1. GaAl2As3 [Imm2]: HSE06 hybrid DFT calculated smallest valence-to-conduction band gap at the same k-point 2.331 eV